[AlMe2(OiPr)]2 adsorbed on α-cristobalite SiO2(101) with 4.9 single silanols per nm², coverage 0.61 per nm², intact by r²SCAN+rVV10 => shortest O-H···O hydrogen bond length, from surface H to acceptor O 1.88 Å, maximum change in Al–O bond length upon adsorption 0.048 Å, maximum change in C–O bond length upon adsorption 0.022 Å, maximum change in Al–C bond length upon adsorption -0.013 Å